- HfZrO4 (space group Pc), Y on Zr's site next to a vacancy of O, polar orthorhombic phase, Hf and Zr in alternate (001) planes, charge 0, spin 1/2, on the O site with 1 Hf and 2 Zr at a mean 2.11 Å, about C1 symmetry, nucleus: Zr with 6 O at 2.01 to 2.25 Å, 3.59 Å from the atom with the most spin: DD-PBE0 on HSE06 geometries quadrupolar coupling constant of ⁹¹Zr -36.2 MHz, Voronoi atomic spin population ρ 0.181 electrons
- monoclinic ZrO2 (space group P21/c), Al on Zr's site next to Ta on Zr's site, charge -1, spin 1/2, about C1 symmetry, nucleus: Zr with 7 O at 2.06 to 2.34 Å, 3.24 Å from the atom with the most spin: r2SCAN on HSE06 geometries (remark: not checked against measurements) quadrupolar coupling constant of ⁹¹Zr 22.8 MHz